Calculated properties

| crystal | space group | case | functional | result |
|---|---|---|---|---|
| ordered Sc0.25Ga0.25In0.25Al0.25N | Pm | - | PET-OMat-S (machine-learned potential) | shear modulus (Hill average) 67.80 GPa; Young's modulus (Hill average) 176.7 GPa; Poisson's ratio (Hill average) 0.303; longitudinal speed of sound in a polycrystal 6.969 km/s; transverse speed of sound in a polycrystal 3.705 km/s; elastic Debye temperature 522.4 K |
| Pb2MgSSe2 | I4mm | - | PET-OMAD-S (machine-learned potential) | shear modulus (Hill average) 18.07 GPa; Young's modulus (Hill average) 48.36 GPa; elastic constant C11 82.59 GPa; elastic constant C12 50.06 GPa; elastic constant C13 17.48 GPa; elastic constant C33 112.6 GPa |
| HfCo4Al5 | P4/mmm | - | MACE-MPA-0 (machine-learned potential) | shear modulus (Hill average) 102.1 GPa; Young's modulus (Hill average) 256.0 GPa; elastic constant C11 272.9 GPa; elastic constant C12 122.9 GPa; elastic constant C13 123.0 GPa; elastic constant C33 276.9 GPa |
| Ba3ScFe2O9 | P-3m1 | - | CHGNet 0.3.0 (machine-learned potential) | shear modulus (Hill average) 45.91 GPa; Young's modulus (Hill average) 119.7 GPa; elastic constant C11 166.6 GPa; elastic constant C12 71.34 GPa; elastic constant C13 64.68 GPa; elastic constant C33 182.0 GPa |
| OsPt4Ni3 | I4/mmm | - | MACE-MPA-0 (machine-learned potential) | shear modulus (Hill average) 97.70 GPa; Young's modulus (Hill average) 259.1 GPa; elastic constant C11 352.2 GPa; elastic constant C12 207.6 GPa; elastic constant C13 201.8 GPa; elastic constant C33 311.2 GPa |
| Fe5CoNi | R3m | - | MEAM (force field) | shear modulus (Hill average) 55.05 GPa; Young's modulus (Hill average) 150.1 GPa; elastic constant C11 282.9 GPa; elastic constant C12 141.7 GPa; elastic constant C13 124.1 GPa; elastic constant C33 302.2 GPa |
| Fe8Co3Pt2Ni3 | Amm2 | - | EAM (force field) | shear modulus (Hill average) 42.64 GPa; Young's modulus (Hill average) 117.0 GPa; Poisson's ratio (Hill average) 0.372; longitudinal speed of sound in a polycrystal 4.430 km/s; transverse speed of sound in a polycrystal 2.001 km/s; elastic Debye temperature 296.8 K |
| ordered Mg0.5Zn0.5Rh2Ga | I-4m2 | - | PET-OMat-S (machine-learned potential) | shear modulus (Hill average) 81.02 GPa; Young's modulus (Hill average) 208.1 GPa; highest zone-centre vibration of the computed cell 314.3 cm⁻¹; energy relative to the P4/mmm order with 100% unlike pairs 9.759 meV/atom; Poisson's ratio (Hill average) 0.284; longitudinal speed of sound in a polycrystal 5.340 km/s |
| ordered Cs1.5Na1.5Bi | P3m1 | - | PET-OMAD-S (machine-learned potential) | shear modulus (Hill average) 5.49 GPa; Young's modulus (Hill average) 13.64 GPa; elastic constant C11 23.46 GPa; elastic constant C12 8.21 GPa; elastic constant C13 6.05 GPa; elastic constant C33 7.30 GPa |
| ZnHfO3 | R-3c | - | MACE-MPA-0 (machine-learned potential) | shear modulus (Hill average) 86.81 GPa; Young's modulus (Hill average) 225.5 GPa; elastic constant C11 348.5 GPa; elastic constant C12 169.2 GPa; elastic constant C13 122.6 GPa; elastic constant C33 219.7 GPa |
| Cs2AgAuSe2 | P-6m2 | - | PET-MAD-S 1.6 (machine-learned potential) | shear modulus (Hill average) 16.91 GPa; Young's modulus (Hill average) 42.91 GPa; elastic constant C11 68.02 GPa; elastic constant C12 27.64 GPa; elastic constant C13 15.98 GPa; elastic constant C33 38.47 GPa |
| Sc4PtAg2Ga | R-3m | - | PET-OMat-S (machine-learned potential) | shear modulus (Hill average) 35.00 GPa; Young's modulus (Hill average) 93.11 GPa; elastic constant C11 145.3 GPa; elastic constant C12 71.21 GPa; elastic constant C13 57.04 GPa; elastic constant C33 160.2 GPa |
| AuCu2GaS4 | P1 | - | PET-OMAD-S (machine-learned potential) | shear modulus (Hill average) 17.85 GPa; Young's modulus (Hill average) 50.10 GPa; highest zone-centre vibration of the computed cell 337.5 cm⁻¹; energy relative to the I-42m order 0.359 meV/atom; Poisson's ratio (Hill average) 0.404; longitudinal speed of sound in a polycrystal 4.358 km/s |
| ordered Hg0.2Cd0.8S0.6Se0.4 | Imm2 | - | PET-MAD-S 1.6 (machine-learned potential) | shear modulus (Hill average) 14.63 GPa; Young's modulus (Hill average) 40.25 GPa; Poisson's ratio (Hill average) 0.376; longitudinal speed of sound in a polycrystal 3.627 km/s; transverse speed of sound in a polycrystal 1.618 km/s; elastic Debye temperature 181.4 K |
| BeHg6Te7 | R3 | - | r²SCAN | shear modulus (Hill average) 15.49 GPa; Young's modulus (Hill average) 41.33 GPa; elastic constant C11 66.27 GPa; elastic constant C12 31.10 GPa; elastic constant C13 27.05 GPa; elastic constant C33 71.41 GPa |
| CaInCl3 | R3m | - | PET-OMAD-S (machine-learned potential) | shear modulus (Hill average) 10.23 GPa; Young's modulus (Hill average) 26.46 GPa; elastic constant C11 36.20 GPa; elastic constant C12 14.17 GPa; elastic constant C13 16.40 GPa; elastic constant C33 27.16 GPa |
| PbCdSe2 | Pmmn | cell parameters taken from PbZnSe2 | r2SCAN+rVV10 | shear modulus (Hill average) 18.62 GPa; Young's modulus (Hill average) 49.12 GPa; Poisson's ratio (Hill average) 0.319; longitudinal speed of sound in a polycrystal 3.089 km/s; transverse speed of sound in a polycrystal 1.592 km/s |
| Co2PtPd | Pmmm | - | PET-OMat-S (machine-learned potential) | shear modulus (Hill average) 88.80 GPa; Young's modulus (Hill average) 222.2 GPa; Poisson's ratio (Hill average) 0.251; longitudinal speed of sound in a polycrystal 4.531 km/s; transverse speed of sound in a polycrystal 2.611 km/s; elastic Debye temperature 363.7 K |
| beta-calcium nitride | - | - | GGA-PBEsol | shear modulus (Hill average) 40.05 GPa; Young's modulus (Hill average) 102.4 GPa; elastic constant C11 137.6 GPa; elastic constant C12 60.96 GPa; elastic constant C13 44.27 GPa |
| Nb4Co3Ni3Cu2 | Pm | - | PET-OMat-S (machine-learned potential) | shear modulus (Hill average) 74.37 GPa; Young's modulus (Hill average) 196.9 GPa; Poisson's ratio (Hill average) 0.324; longitudinal speed of sound in a polycrystal 5.636 km/s; transverse speed of sound in a polycrystal 2.875 km/s; elastic Debye temperature 406.9 K |
| ZrHfSi | I4/mmm | cell parameters taken from ZrTiSi | PET-OMat-S (machine-learned potential) | shear modulus (Hill average) 69.40 GPa; Young's modulus (Hill average) 183.9 GPa; elastic constant C11 235.1 GPa; elastic constant C12 179.3 GPa; elastic constant C13 106.0 GPa; elastic constant C33 323.5 GPa |
| Pt4Fe4Ga | I4/mmm | - | MACE-MPA-0 (machine-learned potential) | shear modulus (Hill average) 75.20 GPa; Young's modulus (Hill average) 200.9 GPa; elastic constant C11 317.3 GPa; elastic constant C12 135.9 GPa; elastic constant C13 169.5 GPa; elastic constant C33 256.9 GPa |
| SnTiBr6 | C2/m | cell parameters taken from SnZrBr6 | r2SCAN+D3(BJ) | shear modulus (Hill average) 8.29 GPa; Young's modulus (Hill average) 20.24 GPa; Poisson's ratio (Hill average) 0.221 |
| IrCo3Pt | R3m | - | SevenNet-l3i5 (machine-learned potential) | shear modulus (Hill average) 90.40 GPa; Young's modulus (Hill average) 241.1 GPa; elastic constant C11 407.2 GPa; elastic constant C12 193.7 GPa; elastic constant C13 135.6 GPa; elastic constant C33 430.2 GPa |